Simulation summary

r2SCAN gives an O atom (bonded to 1 In, 1 Ga and 1 Zn at 1.84 to 2.09 Å) in InGaZnO4 in a low-density amorphous state at 5.24 g/cm³ (defect-free, melt-quenched sample 7) (remark: such values missed their lab check; a learned potential made the glass) a quadrupole coupling C_Q of ¹⁷O of 5.71 MHz and a field-gradient asymmetry η of 0.64.
rev-vdW-DF2//r2SCAN+rVV10 predicts that the etch step (*O)SiF3 + HCl(g) → *OH + SiClF3(g) (HCl breaking the last Si-O back bond; once the site has reacted with 2 HF) on a-SiO2 surface, OH coverage 4.1 nm⁻² (four-coordinate silicon site, initial bond distances 1.56, 1.57 and 1.57 Å to fluorine and 1.60 Å to oxygen, 1.45 nm² cell) (remark: r2SCAN+rVV10 missed its lab check on barriers; one patch of a glass that a learned potential made; one site of one small amorphous model; the surface is metastable, as it has a lower form) has an activation barrier (from the adsorbed state) of 1.28 eV, a transition-state energy (relative to the separated reactants) of 0.91 eV and a reverse barrier (from the adsorbed products) of 0.82 eV.